Simulation summary

[PBE] Ti2ZrHfSi8 (space group Cm, No. 8), (001) biaxial strain, ε = +0.5%: computed bandgap energy = 0.00 eV
[Stillinger-Weber (force field)] Cd4Hg2SeTe5 (space group P3m1), -1.2% biaxial strain in the (0001) plane: elastic strain energy = 2.430 meV atom⁻¹, mean in-plane normal stress in the tension-positive convention = -0.962 GPa